According to rev-vdW-DF2, the dissociation of adsorbed cyclo[C(CH<sub>2</sub>CH<sub>3</sub>)CHCH(O)CHCH] into adsorbed EtCp and adsorbed O on the Ru(10-11) surface has a carbon-oxygen distance in the activated complex (bond being broken) of 1.90 Å, an absolute value of the transition-state imaginary frequency, frozen slab of 383 1/cm, a transition-state net Bader charge of the adsorbate of -0.97 e and a zero-point energy contribution to the forward activation barrier of -0.02 eV. According to rev-vdW-DF2, the surface reaction CH<sub>3</sub>C(O)CHC(O)O_ads → CH<sub>3</sub>C(O)CHCO_ads + O_ads on single-crystal Cu(111) has a carbon-oxygen distance in the activated complex (bond being broken) of 2.48 Å, an absolute value of the transition-state imaginary frequency, frozen slab of 56 1/cm, a transition-state net Bader charge of the adsorbate of -1.02 e and a zero-point energy contribution to the forward activation barrier of -0.06 eV. According to rev-vdW-DF2, the reaction HCOO* → HCO* + O* on Mo(111) has a carbon-oxygen distance in the activated complex (bond being broken) of 1.87 Å, an absolute value of the transition-state imaginary frequency, frozen slab of 259 1/cm, a transition-state net Bader charge of the adsorbate of -1.48 e and a zero-point energy contribution to the forward activation barrier of -0.10 eV. At the rev-vdW-DF2 level, the surface reaction CH<sub>3</sub>CO_ads → CH<sub>3</sub>C_ads + O_ads on single-crystal Rh(111) shows a carbon-oxygen distance in the activated complex (bond being broken) of 1.87 Å, an absolute value of the transition-state imaginary frequency, frozen slab of 524 1/cm, a transition-state net Bader charge of the adsorbate of -0.66 e and a zero-point energy contribution to the forward activation barrier of -0.07 eV.